Computed values

Al₆TeO₁₂ (R3̄) (temperature: 300) was studied in Boltzmann equation in the hybrid HSE06, where its average κ_L at 300 K (HSE06, BTE) equals 21.72 W m⁻¹ K⁻¹, its κ_L along the lowest-κ direction at 300 K (HSE06, BTE) equals 20.93 W m⁻¹ K⁻¹, its ratio of largest to smallest principal lattice thermal conductivity at 300 K from the phonon Boltzmann equation at the HSE06 level equals 1.11, its mode-averaged relative phonon linewidth ⟨Γ/ω⟩ (HSE06 + BTE, 300 K) equals 0.70 % and its coherence fraction κ_C/κ_L at 300 K (HSE06, BTE) equals 3.14 %. CrHfSbO6 (P-31c) (temperature: 300) was studied in Boltzmann equation in the hybrid HSE06 (remark: without scattering by spins), where its average κ_L at 300 K (HSE06, BTE) equals 20.05 W m⁻¹ K⁻¹, its κ_L along the lowest-κ direction at 300 K (HSE06, BTE) equals 19.95 W m⁻¹ K⁻¹ and its ratio of largest to smallest principal lattice thermal conductivity at 300 K from the phonon Boltzmann equation at the HSE06 level equals 1.01. Within Boltzmann equation in the hybrid HSE06, chromium difluoride (P4₂/mnm) (temperature: 300) (remark: without scattering by spins) is found to have an average κ_L at 300 K (HSE06, BTE) of 7.44 W m⁻¹ K⁻¹, a κ_L along the lowest-κ direction at 300 K (HSE06, BTE) of 2.39 W m⁻¹ K⁻¹ and a ratio of largest to smallest principal lattice thermal conductivity at 300 K from the phonon Boltzmann equation at the HSE06 level of 7.34. ZrWRe2N6 (Cmcm) (temperature: 300) was studied in Boltzmann equation in the hybrid HSE06 (remark: k-mesh untested), where its average κ_L at 300 K (HSE06, BTE) equals 35.00 W m⁻¹ K⁻¹, its κ_L along the lowest-κ direction at 300 K (HSE06, BTE) equals 11.40 W m⁻¹ K⁻¹ and its ratio of largest to smallest principal lattice thermal conductivity at 300 K from the phonon Boltzmann equation at the HSE06 level equals 4.26. Within Boltzmann equation in the hybrid HSE06, PbThMo₁₀Re₂Se₄S₁₂ (P1̄) (temperature: 300) is found to have an average κ_L at 300 K (HSE06, BTE) of 1.28 W m⁻¹ K⁻¹, a κ_L along the lowest-κ direction at 300 K (HSE06, BTE) of 0.91 W m⁻¹ K⁻¹, a ratio of largest to smallest principal lattice thermal conductivity at 300 K from the phonon Boltzmann equation at the HSE06 level of 1.82, a mode-averaged relative phonon linewidth ⟨Γ/ω⟩ (HSE06 + BTE, 300 K) of 1.21 % and a coherence fraction κ_C/κ_L at 300 K (HSE06, BTE) of 10.55 %. Within Boltzmann equation in the hybrid HSE06, AlV3O6F2 (Pmm2) (temperature: 300) (remark: without scattering by spins) is found to have an average κ_L at 300 K (HSE06, BTE) of 20.44 W m⁻¹ K⁻¹, a κ_L along the lowest-κ_L direction (HSE06, 300 K) of 5.24 W m⁻¹ K⁻¹ and a lattice thermal conductivity anisotropy κ_max/κ_min at 300 K (HSE06) of 6.5. Within Boltzmann equation in the hybrid HSE06, vaterite-type yttrium borate (C2/c) (temperature: 300) is found to have an average κ_L at 300 K (HSE06, BTE) of 6.51 W m⁻¹ K⁻¹, a κ_L along the lowest-κ_L direction (HSE06, 300 K) of 5.60 W m⁻¹ K⁻¹, a ratio of largest to smallest principal lattice thermal conductivity at 300 K from the phonon Boltzmann equation at the HSE06 level of 1.41, a mode-averaged relative phonon linewidth ⟨Γ/ω⟩ (HSE06 + BTE, 300 K) of 1.80 % and a coherence fraction κ_C/κ_L at 300 K (HSE06, BTE) of 8.00 %. GaIrTeO₆ (P4₂nm) (temperature: 300) was studied in Boltzmann equation in the hybrid HSE06, where its average κ_L at 300 K (HSE06, BTE) equals 29.93 W m⁻¹ K⁻¹, its κ_L along the lowest-κ direction at 300 K (HSE06, BTE) equals 27.44 W m⁻¹ K⁻¹, its ratio of largest to smallest principal lattice thermal conductivity at 300 K from the phonon Boltzmann equation at the HSE06 level equals 1.27, its mode-averaged relative phonon linewidth ⟨Γ/ω⟩ (HSE06 + BTE, 300 K) equals 0.69 % and its coherence fraction κ_C/κ_L at 300 K (HSE06, BTE) equals 1.01 %. bismuth pyrotitanate (P2₁) (temperature: 300) was studied in Boltzmann equation in the hybrid HSE06, where its average κ_L at 300 K (HSE06, BTE) equals 1.34 W m⁻¹ K⁻¹, its κ_L along the lowest-κ direction at 300 K (HSE06, BTE) equals 1.05 W m⁻¹ K⁻¹, its ratio of largest to smallest principal lattice thermal conductivity at 300 K from the phonon Boltzmann equation at the HSE06 level equals 1.73, its HSE06 average phonon linewidth-to-frequency ratio at 300 K equals 6.0 % and its relative coherence contribution to the lattice thermal conductivity at 300 K (HSE06) equals 64 %. Within Boltzmann equation in the hybrid HSE06, Au3SbS3 (R3c) (temperature: 300) is found to have an average κ_L at 300 K (HSE06, BTE) of 1.27 W m⁻¹ K⁻¹, a κ_L along the lowest-κ direction at 300 K (HSE06, BTE) of 1.14 W m⁻¹ K⁻¹, a ratio of largest to smallest principal lattice thermal conductivity at 300 K from the phonon Boltzmann equation at the HSE06 level of 1.36 and a HSE06 average phonon linewidth-to-frequency ratio at 300 K of 1.0 %. Be₂PN₃ (Cmc2₁) (temperature: 300, grain: 20) was studied in Boltzmann equation in the hybrid HSE06, where its average κ_L at 300 K (HSE06, BTE) equals 124.68 W m⁻¹ K⁻¹, its κ_L along the lowest-κ direction at 300 K (HSE06, BTE) equals 104.65 W m⁻¹ K⁻¹, its ratio of largest to smallest principal lattice thermal conductivity at 300 K from the phonon Boltzmann equation at the HSE06 level equals 1.43, its mode-averaged relative phonon linewidth ⟨Γ/ω⟩ (HSE06 + BTE, 300 K) equals 0.19 %, its coherence fraction κ_C/κ_L at 300 K (HSE06, BTE) equals 0.16 % and its isotropically averaged κ_ph for 20 nm grains at 300 K at the HSE06 level equals 22.0 W m⁻¹ K⁻¹. Within Boltzmann equation in the hybrid HSE06, Mg₂SeS (P4̄m2) (temperature: 300) is found to have an average κ_L at 300 K (HSE06, BTE) of 20.22 W m⁻¹ K⁻¹, a κ_L along the lowest-κ_L direction (HSE06, 300 K) of 17.4 W m⁻¹ K⁻¹, a ratio of largest to smallest principal lattice thermal conductivity at 300 K from the phonon Boltzmann equation at the HSE06 level of 1.25, a mode-averaged relative phonon linewidth ⟨Γ/ω⟩ (HSE06 + BTE, 300 K) of 0.72 % and a coherence fraction κ_C/κ_L at 300 K (HSE06, BTE) of 0.40 %.